First-principles data

formula & symmetry & functional & result \\
\hline
Y3Sc3RuTe2 & P-62m & r2SCAN meta-GGA & signed spin polarisation of the current (majority +, minority −) -15 %; lowest Drude plasma frequency in any crystal direction 1.71 eV; largest plasma energy ħω_p along any direction 2.20 eV; electron mean free path–resistivity product λρ_0 31.0 10⁻¹⁶ Ω m²; resistivity × electron MFP, best axis 22.2 10⁻¹⁶ Ω m²; resistivity–mean free path product along the least favorable axis 38.6 10⁻¹⁶ Ω m² \\
Y7Ir2Se2 & Imm2 & r2SCAN+rVV10 & solar absorptance of a flat surface 52 %; −ε′/ε″ (633 nm) 0.00; reflectance (633 nm) 45 %; visible light transmittance of a film 10 nm thick 41 %; polarization contrast in reflectance at 633 nm 9 points \\
CaNi2P2 & I4/mmm & r2SCAN meta-GGA & phonon-limited resistivity at 300 K along the most conductive direction (r2SCAN) 9.62 micro-ohm cm; r2SCAN electrical resistivity anisotropy ratio (max/min) 1.91; ρ_ph(77 K) from Ziman's formula with r2SCAN 1.79 micro-ohm cm; phonon-limited temperature coefficient of resistivity α (r2SCAN, 300 K) 0.38 % per K; electron mean free time in the Drude model at 300 K 15.7 fs; r2SCAN plasma frequency 4.70 eV \\
PtHg2 & P4/mmm & phonons alone in PBEsol, at 300 K & 300 K mean free path of conduction electrons 18.0 nm \\
K10Na9Cl19 & C2/m & r2SCAN+rVV10 & net magnetization 0.00 μB per atom \\
BaPbI & P4/nmm & r2SCAN+rVV10 & E_form -1.27 eV/atom \\
Y2FeN3 & Immm & r2SCAN meta-GGA & largest atom-resolved magnetic moment 2.22 μ_B; spontaneous magnetization 0.00 T; energy change from FM to the most stable non-FM ordering -192 meV per magnetic atom \\
La2H5 & P4/mmm & r2SCAN+rVV10 & cell volume per atom 12.5 Å³ per atom \\